Computed values

Crystal	Symmetry	Case	Theory	Result
CaLiGa$_{3}$	I-4m2, #119	in the CaZnGa$_{3}$ lattice	r2SCAN	average nearest-neighbour interatomic distance 2.655 Å; average distance from the Li site to its 4 nearest neighbors 2.568 Å
V$_{6}$SnPb	Pm-3, #200	in the V$_{6}$AlSn lattice	r2SCAN	average nearest-neighbour interatomic distance 2.475 Å; average distance from the Pb site to its 12 nearest neighbors 2.725 Å